Calculated properties

r2SCAN gives BaBi(CO3)2 [C2/c, monoclinic] an E_f of -1.8 eV atom⁻¹.
r2SCAN predicts that SrGaOsO6 [P312, trigonal] has an E_f of -1.8 eV atom⁻¹.